DFT results

When Ti at the Cu/α-Al2O3 coincidence phase boundary, (111) plane of Cu against the O-terminated (0001) plane of α-Al2O3 (on the most open Cu position, 1 solute per 0.72 nm², 13:4 surface-cell ratio, 13.9° in-plane rotation, Al2O3 under -4.2% and -4.2% strain) is calculated with r2SCAN meta-GGA (remark: not checked against measurements; an idealized interface, with no sites tried inside the Al2O3; a lower, rearranged form isn't counted; the host has moments that may be an artifact), the dopant or impurity segregation energy, bulk Cu substitutional site as zero (negative if trapped) is -0.29 eV.